Computed values

W [Im$\bar{3}$m], vacancy-mediated migration of La, on the W sublattice, in a pair with one W vacancy | PBEsol on r²SCAN geometries (remark: not checked against measurements) | migration energy for three-dimensional diffusion: 2.71 eV | highest transition-state energy among the impurity hops, referenced to the ground-state impurity–vacancy complex: 2.71 eV
zincblende InP [F$\bar{4}$3m], interstitial Ti (Ti$_{\mathrm{i}}$) diffusion, path: the lowest for long-range travel, charge +4 | DFT-r2SCAN | migration energy: 2.21 eV
Ni2Al3 [P-3m1], Cd migration by the vacancy mechanism, on Al's site, paired with a vacancy of Al | DFT-r2SCAN (remark: not checked against measurements; an upper bound; activation energies built on it missed their lab check) | barrier to migration parallel to the (001) plane: 1.10 eV | E$_m$ (3D), upper bound: 1.57 eV | highest transition-state energy among the impurity hops, referenced to the ground-state impurity–vacancy complex: 0.57 eV
3C-GaP, interstitial Cr (Cr$_{\mathrm{i}}$) diffusion, path: the lowest for long-range travel, charge +1 | DFT-HSE06 (remark: not checked against measurements) | migration energy: 0.73 eV | pressure derivative of the migration barrier, dE_m/dP: 5.1 Å3 | strain derivative of the migration barrier for biaxial strain in the (001) plane (tensile positive): -32 meV/% | smallest signed change in migration barrier per unit tensile strain over all orientations, uniaxial stress along [110]: -31 meV/% | upper limit over orientations of the slope of hopping barrier versus tensile strain, uniaxial loading along [110]: 0 meV/%
diffusion of the pair of substitutional Sn and a vacancy on Ni sites along the (110) twin boundary in MnP-type NiSi | DFT-PBEsol (remark: not checked against measurements; the defect's lowest form includes an antisite, and might come apart; a path might leave an antisite behind) | barrier height for diffusive migration along [001]: 2.34 eV | barrier height for diffusive migration along [1$\bar{1}$0]: 2.34 eV | minimum migration barrier over directions, relative to the bulk value: -0.11 eV | migration barrier in the easiest direction minus the bulk's, plus the segregation energy: -1.19 eV
ZrC [Fm$\bar{3}$m], vacancy-mediated migration of Sn, on the C sublattice, in a pair with one C vacancy | optB86b-vdW on r²SCAN geometries (remark: not checked against measurements; activation energies built on it missed their lab check) | migration energy for three-dimensional diffusion: 3.17 eV | highest transition-state energy among the impurity hops, referenced to the ground-state impurity–vacancy complex: 2.51 eV
NiSi2 [Fm-3m], Ag migration by the vacancy mechanism, on Si's site, paired with a vacancy of Si | optB86b-vdW on r²SCAN geometries (remark: not checked against measurements; an upper bound; activation energies built on it missed their lab check) | migration energy for three-dimensional diffusion: 1.11 eV | highest transition-state energy among the impurity hops, referenced to the ground-state impurity–vacancy complex: 0.95 eV
NbSi$_2$ [P6$_2$22], vacancy-mediated migration of Ag, on the Si sublattice, in a pair with one Si vacancy | RPBE on r²SCAN geometries (remark: not checked against measurements; activation energies built on it missed their lab check) | energy barrier for migration parallel to [001]: 0.89 eV | E$_m$ (3D), upper bound: 1.12 eV | highest transition-state energy among the impurity hops, referenced to the ground-state impurity–vacancy complex: 0.47 eV
TiN [Fm-3m], Bi migration by the vacancy mechanism, on Ti's site, paired with a vacancy of Ti | optB86b-vdW on r²SCAN geometries (remark: not checked against measurements; activation energies built on it missed their lab check) | migration energy for three-dimensional diffusion: 3.61 eV | highest transition-state energy among the impurity hops, referenced to the ground-state impurity–vacancy complex: 2.23 eV
NbN [P$\bar{6}$m2], vacancy-mediated migration of Au, on the Nb sublattice, in a pair with one Nb vacancy | optB86b-vdW on r²SCAN geometries (remark: not checked against measurements; activation energies built on it missed their lab check) | barrier to migration parallel to the (001) plane: 2.52 eV | E$_m$ (3D), upper bound: 3.49 eV | highest transition-state energy among the impurity hops, referenced to the ground-state impurity–vacancy complex: 1.79 eV
diffusion of the interstitial H along the coincidence interface of tetragonal MoSi2(110) with N-terminated TiN(111), 4:9 surface unit cells, twist angle 0.1°, in-plane strain in TiN of 0.9% and 0.6% | RPBE (remark: the same calculation in r2SCAN missed its lab check; an idealized interface) | barrier height for diffusive migration along [$\bar{1}$11]: 0.92 eV | activation energy for in-plane migration normal to [$\bar{1}$11]: 0.92 eV | minimum migration barrier over directions, relative to the bulk value: 0.56 eV | migration barrier in the easiest direction minus the bulk's, plus the segregation energy: -0.73 eV
adatom of tungsten on the C11b-phase WSi$_2$(103) surface terminated by both Si and W atoms, non-reconstructed surface | DFT-r2SCAN (remark: this method missed its lab check on pure metals' adatoms; its lowest form is W on Si's site plus Si adatom; a lower path may exist; may not be converged with the cell's size; this ideal face wouldn't be stable in equilibrium) | migration energy perpendicular to [010]: 1.73 eV | ΔE$_f$ + ΔE$_m$ for diffusive transport perpendicular to [010], stoichiometric crystal at 300 °C: 3.53 eV | transition-state energy relative to the unreconstructed defect for migration perpendicular to [010]: 1.36 eV
diffusion of the interstitial O along the coincidence interface of IrAl(110) with O-terminated α-quartz SiO2(0001), matched at 10:6 surface cells, rotated by 0°, SiO2 strained by 1.4% and -0.6% | DFT-PBEsol (remark: the same calculation in r2SCAN missed its lab check; an idealized interface; metastable, as the host can rebuild around the defect) | barrier height for diffusive migration along [001]: 1.65 eV | barrier height for diffusive migration along [1$\bar{1}$0]: 1.64 eV | minimum migration barrier over directions, relative to the bulk value: 1.35 eV | migration barrier in the easiest direction minus the bulk's, plus the segregation energy: -2.20 eV
Ta$_2$C [P$\bar{3}$m1], interstitial Ru (Ru$_{\mathrm{i}}$) diffusion | RPBE on r²SCAN geometries (remark: not checked against measurements) | barrier to migration parallel to the (001) plane: 2.91 eV | E$_m$ (3D), upper bound: 3.57 eV
zincblende BAs, interstitial Pt (Pt$_{\mathrm{i}}$) diffusion, path: the lowest for long-range travel, charge 0 | DFT-r2SCAN (remark: not checked against measurements) | migration energy: 1.06 eV | pressure derivative of the migration barrier, dE_m/dP: 6.3 Å3 | dE_m/dε for in-plane biaxial strain, (001) plane (ε > 0 in tension, min. over orientations): -121 meV/% | biaxial strain sensitivity of the activation energy for migration, (001) plane, tension positive, signed maximum over orientations: -14 meV/% | smallest signed change in migration barrier per unit tensile strain over all orientations, uniaxial stress along [110]: -112 meV/% | upper limit over orientations of the slope of hopping barrier versus tensile strain, uniaxial loading along [110]: 99 meV/%
ZrSi$_2$ [Cmcm], vacancy-mediated migration of Li, on Si's site, paired with a Si vacancy, axes c < a < b | RPBE on r²SCAN geometries (remark: not checked against measurements; activation energies built on it missed their lab check) | energy barrier for migration parallel to [001]: 1.07 eV | upper limit of the migration energy within the (010) plane: 1.12 eV | E$_m$ (3D), upper bound: 1.74 eV | highest transition-state energy among the impurity hops, referenced to the ground-state impurity–vacancy complex: 0.83 eV